First-principles data

Cu3Au-type ZnPt₃ (1 1 1) surface, 8.9 Å thick film; LDA (VWN) (remark: doubtful: it includes the strain energy of another functional's geometry); surface energy γ 1.88 J m-2
K2TiF6 in P-3m1, (10-10) surface, 9.9 Å film; r2SCAN+D3(BJ)-ATM (remark: doubtful: it includes the strain energy of another functional's geometry); surface energy γ 0.32 J m-2
InCuAg₂ (112̄0) surface in No. 156, 7.4 Å thick film; PET-OMAD-S (machine-learned potential); surface energy γ 0.71 J m-2
CuPt-ordered Ga2AsSb in R3m, (11-20) surface, 8.3 Å film; PBE (remark: doubtful: it includes the strain energy of another functional's geometry); surface energy γ 0.42 J m-2